Crystal	System	Theory	Remark	Result
non-crystalline In-Ga oxide of metal composition In:Ga = 2:1	O atom (bonded to 4 In; 2.63 Å from the defect) at an O vacancy holding one H (charge -1; as H on metal; the missing O was bonded to 4 In; nearest metals In at 2.1 Å, In at 2.2 Å, In at 2.3 Å, In at 2.4 Å and Ga at 2.7 Å)	LAK on r2SCAN geometries	such values missed their lab check; a learned potential made the glass; it may ionize in a larger cell; metals trap two of the electrons, and in HSE06 such forms are almost never as stable as charge +1	¹⁷O quadrupolar coupling constant C_Q 2.55 MHz
amorphous In-Ga-Zn-O (In:Ga:Zn = 2:1:1)	O atom (neighbours Ga at 1.89 Å (which has 4 O), In at 2.09 Å (5 O), In at 2.11 Å (5 O)), quenched, defect-free, sample ID 6, 1 eV broadening applied, energy calibrant: measured ZnO peak	LAK with a full core hole on r2SCAN geometries	not checked against measurements; a learned potential made the glass	O K-edge absorption cross section at the 1st of 3 peaks 0.93 Mb; X-ray absorption cross-section σ at the 2nd of 3 O K-edge peaks 0.81 Mb; photoabsorption cross-section σ at the 3rd of 3 O K-edge peaks 0.88 Mb